[DFT (r2SCAN)] Si dangling bond backed by two O and one Si near the SiO₂/Si(111) interface, 1.4 Å into the amorphous SiO2 from interface 1, total charge +1, reaction: Si-H + H on an anion → bare Si + H2 (remark: one path at one site in one model; the reactants have a lower arrangement; the same calculation in HSE06 missed its lab check): energy of the initial state relative to the neutral dangling bond alone, H2 in the gas and a hole at the valence edge of Si = -0.54 eV
[HISS] a Si dangling bond (backed by two N and one O) near the interface of Si2N2O on Si(001), 3.5 Å into the amorphous Si2N2O from interface 1, total charge +1, reaction: among the atoms of Si-H + H on an anion, a step that breaks O-H and forms H-H (remark: one path at one site in one model; the H2 is bound to the site; not checked against measurements): energy of the initial state relative to the neutral dangling bond alone, H2 in the gas and a hole at the valence edge of Si = -0.88 eV
[hybrid DFT (HSE06)] Si dangling bond with three Si back-bonds in the near-interface region of Si(001) covered by Al₂O₃, 0.9 Å into the Si from interface 1, the upper (001) face of Si against Al2O3, total charge +1, reaction: Si-H + H on an anion → bare Si + H2 (remark: one path at one site in one model; this method missed its lab check): energy of the initial state relative to the neutral dangling bond alone, H2 in the gas and a hole at the valence edge of Si = -1.75 eV
[DFT (r2SCAN)] near-interface dangling-bond defect on a Si atom bonded to three other Si atoms, in HfO₂/SiO₂ on (001) silicon, 0.4 Å into the Si from interface 1, the upper (001) face of Si against SiO2, total charge +1, reaction: Si-H + H on an anion → bare Si + H2 (remark: one path at one site in one model; the reactants have a lower arrangement; the same calculation in HSE06 missed its lab check): energy of the initial state relative to the neutral dangling bond alone, H2 in the gas and a hole at the valence edge of Si = -0.03 eV